r2SCAN+rVV10 gives C$_{3}$H$_{10}$N$_{2}$O$_{5}$ in Pna2$_{1}$ a formation energy of -0.78 eV/atom.